biaxially strained H-covered Si(001)-(2×1), ε = +1.5%, reaction Si2H6(g) + H* → SiH3* + SiH4(g) (exchange with a surface group; the molecule's Si atom gives one of its own H atoms to the leaving group, and takes the surface's) at a surface Si atom, lateral cell area of 2.44 nm² by transition-state theory on ωB97M-V//r2SCAN+rVV10 (remark: not checked against measurements) => log k (base 10, s⁻¹) referenced to the adsorbed state, T = 800 °C 3.7, log k (base 10, s⁻¹) referenced to the adsorbed state, T = 1000 °C 5.1